* Sc₃Hf₃MnSe₂ (#189): MACE-MPA-0 (machine-learned potential) (remark: doubtful: it relaxed to a cell whose proportions differ from the given one's by over 8%) bulk modulus 90 GPa
* ScBi₃S₆ (#148), As on the S site (As(S)) (site 2 of 2), 1 out of 24: HSE lattice constant a 11.90 Å, lattice constant c 13.10 Å, mean distance from the doped site to its 4 nearest neighbours 2.859 Å, change in volume per atom 1.081 %
* Ni₆SnGeSe₈ (#44): r²SCAN formation energy -0.21 eV per atom
* Ni₃AuInBi (#156), (112̄0) face, 4.4 Å thick: GGA-PBEsol calculated band gap 0.00 eV
* HfGe₂ (#180), (0001) face, 11.6 Å thick: r²SCAN work function 3.83 eV
* Ca₂Cu₃Zn (#194), (101̄0) face, 4.6 Å thick: r²SCAN density of states within about 0.2 eV of the Fermi level 0.565 states/eV per atom
* YScO₃ (#148), neutral Sc interstitial (Scᵢ), supercell of 40 atoms: r²SCAN largest shift of a host atom 0.353 Å
* LaIrSiP (#129), Co on the Ir site (Co(Ir)), 1 out of 8: r²SCAN substitution energy 1.33 eV
* PbTi3O7 (P21/m): r²SCAN onset of strong absorption (10 per μm) 3.519 eV, reflectance at 589 nm 20.06 %, refractive index at 589 nm 2.622, extinction coefficient at 589 nm 0.000, refractive index at 193 nm 2.282, extinction coefficient at 193 nm 1.202
* In4NP3 (P3m1), (11-20) surface, 8.0 Å film: r²SCAN electron affinity 4.31 eV
* MoSi2-type Au2Al (I4/mmm), (101) surface, 6.2 Å film: HISS (remark: doubtful: it includes the strain energy of another functional's geometry) surface energy 1.29 J/m²
* AgAu₅Cu (#44): r²SCAN formation energy -0.03 eV per atom